DFT results

Crystal  Symmetry  System  Functional  Remark  Defect formation energy [eV]
CdHgSeTe  P3m1  neutral Se vacancy, 36-atom cell, from the pure elements  DFT (LDA)  doubtful: it includes the strain energy of another functional's geometry  3.05